[r²SCAN with HSE06's shift] amorphous Hf₀.₉₄Si₀.₀₆O₀.₈N₀.₈ (remark: a learned potential made the glass): calculated Tauc gap = 3.32 eV, refractive index at 633 nm = 2.444
[r²SCAN with HSE06's shift] amorphous (ZnO)₀.₅₃₈(WO₃)₀.₂₁₅(GeO₂)₀.₁₇₂(Ga₂O₃)₀.₀₇₅ (remark: a learned potential made the glass): calculated Tauc gap = 4.10 eV, refractive index at 633 nm = 1.935
[r²SCAN with HSE06's shift] amorphous Sn₁₅As₅₀Sb₅Te₃₀ (at.%) (remark: a learned potential made the glass; this method failed a lab check: Tauc gap, between like materials): calculated Tauc gap = 0.268 eV
[r²SCAN with HSE06's shift] amorphous Zr₀.₆₈La₀.₃₂O₁.₄₅₅N₀.₂₅₇ (remark: a learned potential made the glass): calculated Tauc gap = 3.66 eV, refractive index at 633 nm = 2.245